Calculated properties

| Compound | Case | Functional | Heat of adsorption [kJ/mol] | Barrier through the crystal [RT] |
|---|---|---|---|---|
| SiO$_{2}$ (framework type CHA) at T = 270 K and p = 2 bar | pure Xe | VASP (PBE-D3) | 28.8 | 21.2 |